Crystal & Space group & System & Functional & Remark & Result & lab value \\
\hline
As$_2$Ge$_2$Te$_5$ & P$\bar{3}$m1, #164 & - & rVV10 & - & unit cell dimension a 4.224 angstrom; lattice constant c 16.92 angstrom & a = 4.084, c = 17.01 Å (trigonal) \\
CoNiSi$_4$ & P4/mmm, #123 & with -2% equibiaxial strain applied parallel to (001) & PBEsol & - & unit cell dimension a 3.693 angstrom; lattice constant c 5.477 angstrom & - \\
Ba$_2$OTe & C2/m, #12 & at a (11$\bar{2}$0) biaxial strain of +0.75%, indices referred to the ordered structure's axes & PBE & - & unit cell dimension a 7.649 angstrom; unit-cell edge length b 4.336 angstrom; lattice constant c 7.971 angstrom & - \\
MoW$_2$ & Cmmm, #65 & - & PBE & - & unit cell dimension a 4.493 angstrom; unit-cell edge length b 9.530 angstrom; lattice constant c 4.484 angstrom; ρ$_{calc}$ 16.04 g/cc; average nearest-neighbor distance ⟨d$_{NN}$⟩ 2.748 angstrom; shortest interatomic distance d$_{min}$ 2.747 angstrom & - \\
Mg$_3$Pb$_3$S$_5$Se & P3m1, #156 & bismuth replacing lead (Bi$_{Pb}$) (site 3 of 3), on 1 of 12 sublattice sites & PBEsol & - & unit cell dimension a 3.901 angstrom; lattice constant c 19.91 angstrom; mean dopant-site bond length (CN = 6) 2.903 angstrom; ΔV/V (per-atom volumes) -0.324 % & - \\
layered hexagonal AlN & - & - & r2SCAN & - & unit cell dimension a 3.292 angstrom; lattice constant c 4.128 angstrom & - \\
GeSi$_{11}$ & Pmm2, #25 & - & PBE & - & unit cell dimension a 3.883 angstrom; unit-cell edge length b 11.65 angstrom; lattice constant c 5.482 angstrom & - \\
Au$_3$CuNi$_2$Sn$_2$ & Amm2, #38 & silver replacing copper (Ag$_{Cu}$), on 1 of 4 sublattice sites & PBEsol & doubtful & unit cell dimension a 4.281 angstrom; unit-cell edge length b 5.804 angstrom; lattice constant c 10.41 angstrom & - \\
W3MoS8 & P-6m2 & As substituting for S (site 1 of 4), 1 in 24 & rVV10 & - & unit cell dimension a 3.224 angstrom; lattice constant c 24.86 angstrom; mean dopant-site bond length (CN = 3) 2.575 angstrom; ΔV/V (per-atom volumes) 0.338 % & - \\
Mn2CoNi & Pmmm & - & LDA & - & unit cell dimension a 2.369 angstrom; unit-cell edge length b 3.526 angstrom; lattice constant c 4.733 angstrom; ρ$_{calc}$ 9.555 g/cc; average nearest-neighbor distance ⟨d$_{NN}$⟩ 2.334 angstrom; mean Mn–neighbor distance (12 nearest neighbors) 2.410 angstrom & - \\
vacancy-ordered double perovskite Rb2SnBr6 & Fm-3m & In substituting for Sn, 1 in 4 & r2SCAN & - & unit cell dimension a 10.73 angstrom; mean dopant-site bond length (CN = 6) 2.681 angstrom; ΔV/V (per-atom volumes) -0.549 % & - \\
N$_6$Nb$_3$TaV$_2$ & P3m1, #156 & tungsten replacing niobium (W$_{Nb}$) (site 2 of 3), 11.1% W-doped & r2SCAN & - & unit cell dimension a 2.887 angstrom; lattice constant c 16.79 angstrom; mean dopant-site bond length (CN = 6) 2.175 angstrom; ΔV/V (per-atom volumes) -0.417 % & - \\